DFT results

- a shorted capacitor of polar (Pca21) HfO2 (111) between Ru(0001) electrodes, 6 cation planes thick, hcp Ru strained to fit the film, abrupt single-domain model, polarization counted from cubic fluorite, with 1/2 O removed for each outermost cation at its top interface, polarized toward the top interface: HSE06 band edges on the r2SCAN+rVV10 line-up (remark: this method missed its lab check) electron barrier (interface that the polarization points away from) 2.43 eV, electron barrier (interface that the polarization points toward) 2.26 eV, hole barrier (interface that the polarization points away from) 3.67 eV, hole barrier (interface that the polarization points toward) 3.84 eV
- interstitial O near the interface of HfO2 on GaN(0001), 1.0 Å into the amorphous HfO2 from interface 1, the Ga face, (0001), of GaN against HfO2, bonded to 2 Ga + 1 N at charge +2, bonded to 1 Ga + 2 Hf at charge -2: DFT-HSE06 (remark: one site in one model; the defect moves or rebonds away from this site; its depth differs with its charge; this method missed its lab check; includes rebonding) mass-weighted displacement ΔQ between the charge states (+2/0) 23.0 amu^½ Å
- a-InGaZnO (In:Ga:Zn = 10:1:1), O atom (bonded to 1 In, 1 Ga and 1 Zn at 1.80 to 2.12 Å), defect-free, quenched sample 6: LAK on r2SCAN geometries (remark: such values missed their lab check; a learned potential made the glass) quadrupole coupling C_Q of ¹⁷O 4.99 MHz
- cubic Y2O3 (Ia-3), Sc migration by the vacancy mechanism, path: the lowest for long-range travel, on Y's site, paired with a vacancy of Y, charge -3: DFT-HSE06 (remark: a rival form or path lies close; not checked against measurements) lowest principal value of the saddle's elastic dipole less the ground state's orientation average (positive if it expands the crystal) 1.9 eV, middle principal value of the saddle's elastic dipole less the ground state's orientation average (positive if it expands the crystal) 9.9 eV, highest principal value of the saddle's elastic dipole less the ground state's orientation average (positive if it expands the crystal) 18.0 eV